InAl3Sb4 (Amm2), +1% uniaxial strain along [001] by HSE06@PBE => computed minimum direct energy gap 1.303 eV
rhombohedral TiNb (R-3m) by DFT (PBEsol) => electronic DOS in a window of about ±0.2 eV centered on the Fermi energy 1.636 states/eV per atom, average Fermi velocity 3.913 10⁵ m/s